DFT results

When a recoil event initiated on the germanium sublattice of cubic ordered Si0.5Ge0.5 (F-43m, no. 216) (one simulation of a primary knock-on atom with 4 bonds to silicon, 0 K cell of 144 atoms, launched with 17.2 eV roughly 3° off [100] and 52° from head-on toward a bonded neighbor, launch line passing 1.8 Å from the silicon atom 4.2 Å ahead) is calculated with r2SCAN molecular dynamics, the recoil atom displacement after 58.97 fs is 3.09 Å, the recoil atom displacement after 91.11 fs is 3.83 Å, the recoil atom displacement after 135.39 fs is 3.94 Å, the recoil atom displacement after 199.98 fs is 4.46 Å, the recoil atom displacement after 297.82 fs is 5.29 Å and the recoil atom displacement after 446.87 fs is 5.56 Å.